First-principles data

Ru3Pt (space group Imm2), +3% [100]/[010] shear strain | r²SCAN | theoretical band gap 0.00 eV
Au4Ga (space group I-42m) | HSE06 | theoretical band gap 0.00 eV